First-principles data

Mn2 S5 Si1 Zn1 (Cmm2, orthorhombic); r²SCAN+rVV10; formation energy: -1.0 eV atom⁻¹
Mo1 O6 Sc2 (Pbca, orthorhombic); r2SCAN; formation energy: -3.1 eV atom⁻¹
Au1 O4 Sb1 (P21/m, monoclinic); r2SCAN; formation energy: -0.9 eV atom⁻¹
Ge2 Mn2 Ti1 Zr1 (P-62m, hexagonal); r2SCAN; formation energy: -0.6 eV atom⁻¹
Fe11 Ir6 La2 (R-3m, rhombohedral); r2SCAN; formation energy: -0.1 eV atom⁻¹
Cu2 Nd2 O6 Sr1 (I4/mmm, tetragonal); r2SCAN; formation energy: -2.5 eV atom⁻¹
Cu3 O5 Ru1 (P-1, triclinic); r2SCAN; formation energy: -0.8 eV atom⁻¹
Co1 Mn3 Ti2 (P63/mmc, hexagonal); r2SCAN; formation energy: -0.2 eV atom⁻¹